P42/mnm TaO2(100) on Pnma LaRhO3(110) was studied in r2SCAN+rVV10 (remark: this method failed a lab check: work of separation), where its work of separation equals 2.39 J/m².
Within r2SCAN+rVV10, zinc-blende ZnTe(110) grown on rhombohedral RbHoSe2(0001), lattice match 2 is found to have a work of separation of 0.142 J/m², a shortest distance across of 3.48 Å and an interface dipole of 1.43 eV.
Within r2SCAN+rVV10, the Ir(001)/wurtzite-type BeO(10−10) interface (remark: this method failed a lab check: a work of adhesion's change between two substrates) is found to have a work of separation of 0.970 J/m², a work of adhesion (at most twice the metal's surface energy) of 0.969 J/m² and a contact angle of 137 degrees.
tetragonal SrMoO4(001) grown on cubic Si(100) was studied in r2SCAN+rVV10, where its work of separation equals 1.15 J/m², its shortest distance across equals 1.65 Å and its interface dipole equals -0.670 eV.